DFT results

crystal	space group	case	method	elastic tensor component C11 [GPa]	elastic tensor component C12 [GPa]	elastic tensor component C13 [GPa]	elastic tensor component C33 [GPa]	elastic tensor component C44 [GPa]
CeAg3Bi2	P-3m1	-	SevenNet-0 (machine-learned potential)	76.78	52.08	37.66	38.24	-6.95
tetragonal NbPt	P4/nmm	on the lattice of NbCu	SevenNet-l3i5 (machine-learned potential)	277.6	290.2	245.6	317.3	96.01